| Formula | Space group | System | Method | Result |
|---|---|---|---|---|
| hexagonal Ca4N2ClI | P-6m2 | -3% uniaxial strain along [11-20], other dimensions held | HSE06 | calculated direct gap Eg,dir 3.423 eV; strain-induced change in total energy 7.926 meV/atom; stress along the uniaxial loading direction (positive for tension) -4.187 GPa |
| Cd2PbS2Se | P1 | on the lattice of Cd2HgS2Se | PBEsol0 | calculated direct gap Eg,dir 2.270 eV |
| rhombohedral SnGeSeTe | R3m | - | r2SCAN | calculated direct gap Eg,dir 0.583 eV |
| rhombohedral NaYIn2Br6 | R3 | +5.4% shear strain between [0001] and [11-20] | PBEsol | calculated direct gap Eg,dir 3.191 eV |